DFT results

## Sr2Zn4Sn3Ge (strontium zinc tin germanide) in P-4m2, No. 115
r²SCAN results
mean Bader effective charge QB of Sr: 1.40 e
mean Bader effective charge QB of Zn: -0.08 e
mean Bader effective charge QB of Sn: -0.63 e
mean Bader effective charge QB of Ge: -0.61 e

## Zr3TiIn2 intermetallic in Cmmm, No. 65
r²SCAN results
mean Bader effective charge QB of Zr: 0.55 e
mean Bader effective charge QB of Ti: 0.34 e
mean Bader effective charge QB of In: -0.99 e

## Li2BeH4 (lithium beryllium hydride) in P21/c, No. 14
r²SCAN results
mean Bader effective charge QB of Li: 0.89 e
mean Bader effective charge QB of Be: 1.62 e
mean Bader effective charge QB of H: -0.85 e

## sillenite-type Bi12CrO20
r2SCAN+U results
mean Bader effective charge QB of Bi: 1.89 e
mean Bader effective charge QB of Cr: 1.95 e
mean Bader effective charge QB of O: -1.23 e

## Ba3Ni4Ga2 in C2/m
r²SCAN results
mean Bader effective charge QB of Ba: 1.09 e
mean Bader effective charge QB of Ni: -0.68 e
mean Bader effective charge QB of Ga: -0.27 e

## K3LiHg2F9 (potassium lithium mercury fluoride) in P-3m1, No. 164
r²SCAN results
mean Bader effective charge QB of K: 0.91 e
mean Bader effective charge QB of Li: 0.92 e
mean Bader effective charge QB of Hg: 1.43 e
mean Bader effective charge QB of F: -0.72 e

## CrCo2Rh9 in P4/mmm
r²SCAN results
mean Bader effective charge QB of Cr: 1.03 e
mean Bader effective charge QB of Co: 0.50 e
mean Bader effective charge QB of Rh: -0.23 e

## Ca2Ir2ZnAl intermetallic in Ibam, No. 72
r²SCAN results
mean Bader effective charge QB of Ca: 1.35 e
mean Bader effective charge QB of Ir: -2.45 e
mean Bader effective charge QB of Zn: 0.26 e
mean Bader effective charge QB of Al: 1.95 e

## MnPuF6·3H2O in Cc, No. 9
r2SCAN+U results
mean Bader effective charge QB of Mn: 1.68 e
mean Bader effective charge QB of Pu: 2.81 e
mean Bader effective charge QB of O: -1.26 e
mean Bader effective charge QB of H: 0.64 e
mean Bader effective charge QB of F: -0.76 e

## La5CuTi2O7S5 in Pnma
r²SCAN results
mean Bader effective charge QB of La: 2.06 e
mean Bader effective charge QB of Cu: 0.47 e
mean Bader effective charge QB of Ti: 2.23 e
mean Bader effective charge QB of O: -1.29 e
mean Bader effective charge QB of S: -1.23 e

## Y7AgS5 in Cmcm
r²SCAN results
mean Bader effective charge QB of Ag: -2.39 e
mean Bader effective charge QB of Y: 1.59 e
mean Bader effective charge QB of S: -1.73 e

## NaS3 (sodium sulfide) in P21/c, No. 14
r²SCAN results
mean Bader effective charge QB of Na: 0.87 e
mean Bader effective charge QB of S: -0.29 e